Computed values

DFT (r2SCAN) run on cubic GaIrCrTi (No. 216) finished: occupation n_4s per Ga atom = 1.2, E_F-referenced center of mass of the occupied Ga 4s partial DOS = -8.16 eV, occupation n_4p per Ga atom = 2.6, E_F-referenced center of mass of the occupied Ga 4p partial DOS = -4.23 eV
DFT (r2SCAN) run on orthorhombic YbAsS (No. 62) finished: mean atoms-in-molecules (AIM) charge on Yb = 1.72 e, mean atoms-in-molecules (AIM) charge on As = -0.35 e, mean atoms-in-molecules (AIM) charge on S = -1.37 e